First-principles data

low-density a-InGaZnO$_{4}$ (ρ = 5.24 g/cm³), In atom (bonded to 5 O; 3.97 Å from the defect) at an O vacancy (charge 0; the missing O was bonded to 2 In and 2 Zn; nearest metals In at 1.5 Å, Zn at 2.3 Å, In at 2.3 Å, Zn at 3.3 Å and Ga at 3.4 Å) by HSE06 on r²SCAN geometries (remark: such values missed their lab check, which had only other elements; a learned potential made the glass) -> quadrupole coupling C_Q of ¹¹⁵In -278 MHz